We ran r2SCAN+rVV10 on a 5-atom Ag cluster on bare TiN(100) (unreacted with the surface) (remark: this method missed its lab check; a larger cell may hold a lower, longer shape) and found that its energy of the heaped or upright form less the flat-lying form is 0.10 eV.
When a 6-atom Ir cluster on bare α-Al2O3(0001) (unreacted with the surface) is calculated with rev-vdW-DF2 (remark: the same calculation in r2SCAN+rVV10 missed its lab check; the flat form isn't level), the energy of the heaped or upright form less the flat-lying form is -0.13 eV.
When a 6-atom Ni cluster on monolayer MoS2 (unreacted with the surface) is calculated with rev-vdW-DF2 (remark: the same calculation in r2SCAN+rVV10 missed its lab check), the energy of the heaped or upright form less the flat-lying form is 0.49 eV.
When a 3-atom Rh cluster on α-cristobalite SiO2(101) with 4.9 Si-CH3 per nm² (unreacted with the surface) is calculated with r2SCAN+rVV10 (remark: this method missed its lab check; rests on an intact structure that is metastable against reacting with the surface), the energy of the heaped or upright form less the flat-lying form is -0.45 eV.